cubic Co$_2$MnAl(110)/cubic aluminum phosphide (110) interface by r2SCAN+rVV10 with HSE06 band edges (remark: this method failed a lab check: a barrier's change between two metals on one substrate) => electron barrier 0.65 eV, hole barrier 1.62 eV
gold(111)/Ta-ended CuAl2-type ditantalum boride (001) stack by r2SCAN+rVV10 => work of separation 4.09 J/m², work of adhesion (at most twice the metal's surface energy) 2.45 J/m², contact angle 0 degrees, spacing 2.28 Å
nickel(001)/rock salt-type magnesium oxide (001) stack by r2SCAN+rVV10 with HSE06 band edges => electron barrier 3.33 eV
orthorhombic SrN$_6$(011) covered by cubic cobalt(110) by r2SCAN+rVV10 => shortest distance across 1.83 Å, interface dipole -0.21 eV
tetragonal copper indium sulfide (110)/cubic copper(I) chloride (110) heterojunction by r2SCAN+rVV10 (remark: this method missed its lab check) => valence offset (film less substrate) -0.40 eV, conduction offset (film less substrate) -0.95 eV
hexagonal Pm(0001)/monoclinic ScAl$_3$N$_4$(010) [wurtzite (11-20)] interface by r2SCAN+rVV10 with HSE06 band edges (remark: this method failed a lab check: a barrier's change between two metals on one substrate; 4f levels left out) => electron barrier 2.06 eV, hole barrier 2.98 eV
In$_2$AsP(110)/YPt$_2$ interface by r2SCAN with HSE06 band edges (remark: this method failed its lab check) => electron barrier -0.30 eV, hole barrier 1.05 eV
Fm-3m HfN(100) on Pm-3m MgAg(100) by r2SCAN+rVV10 => work of separation 2.23 J/m², shortest distance across 2.16 Å, contact potential -1.27 eV
Pbcn FeAl3Si2(001) on Pbam PbZrO3(001) by r2SCAN+rVV10 (remark: this method failed a lab check: work of separation) => work of separation 2.12 J/m²
TiNi2Ga on InAlAs2(001) by r2SCAN with HSE06 band edges (remark: this method failed its lab check) => electron barrier 0.39 eV, hole barrier 0.97 eV
SiGe(110)/titanium carbide interface by r2SCAN with HSE06 band edges (remark: this method failed its lab check) => electron barrier 0.64 eV, hole barrier 0.40 eV
crystalline W3YN4 on amorphous ZrO2 with 4.5 O/nm² between them by r²SCAN (remark: a learned potential made the glass; this method failed its lab check) => effective work function 4.086 eV
cubic calcium sulfide (100) covered by silicon carbide (110) (F$\bar{4}$3m) by r2SCAN+rVV10 => work of separation 0.69 J/m², shortest distance across 2.31 Å, interface dipole 1.67 eV
a-Hf$_{0.5}$Sc$_{0.5}$O$_{1.5}$N$_{0.17}$/gallium nitride insulator-semiconductor interface by dielectric-dependent PBE0 (remark: a learned potential made the glass) => calculated insulator gap 5.056 eV
monoclinic scandium disilicate (110) covered by orthorhombic hafnium disilicide (010) by r2SCAN+rVV10 => shortest distance across 2.12 Å, interface dipole 0.73 eV
CaRu electrode on a-HfO$_2$ by r2SCAN with HSE06 band edges (remark: a learned potential made the glass; doubtful) => hole barrier 4.553 eV
cubic indium phosphide (110) covered by rhombohedral magnesium titanate (10$\bar{1}$4) by r2SCAN+rVV10 => work of separation 0.64 J/m², shortest distance across 2.16 Å, interface dipole -0.42 eV
W occupying the Ti site at the junction of C49 TiSi$_2$(131) with Si(111), 1.3×10¹⁴ cm⁻² by r²SCAN (remark: an idealized interface; this method failed its lab check) => segregation energy (from the interior of C49-TiSi2) -1.27 eV, shift of the electron barrier (doped less clean) -0.03 eV
hexagonal cadmium(0001) covered by hexagonal tantalum disilicide (0001) by r2SCAN+rVV10 => work of separation 1.45 J/m², shortest distance across 2.77 Å, contact potential 0.42 eV
silicon(001)/Au$_3$Cu interface by r2SCAN with HSE06 band edges (remark: this method failed its lab check) => electron barrier 0.65 eV, hole barrier 0.46 eV
C2/m SrBi2O4(100) on Fd-3m ZnGa2O4(110) by r2SCAN+rVV10 with HSE06 band edges => valence offset (film less substrate) 1.95 eV, conduction offset (film less substrate) 1.07 eV
indium monoselenide (0001) (P6$_3$/mmc)/tetragonal yttrium orthovanadate (100) heterojunction by r2SCAN+rVV10 with HSE06 band edges => valence offset (film less substrate) 2.99 eV, conduction offset (film less substrate) -0.34 eV
cubic niobium iron antimonide (110)/orthorhombic dicalcium silicide (011) heterojunction by r2SCAN+rVV10 with HSE06 band edges => valence offset (film less substrate) -0.46 eV, conduction offset (film less substrate) 0.12 eV
Ga substituting for Si at the NiSi(001)/Si(001) interface, 1.12×10¹⁴ cm⁻² by HSE (remark: an idealized interface; the same calculation in r2SCAN failed its lab check) => electron barrier 0.83 eV, hole barrier 0.32 eV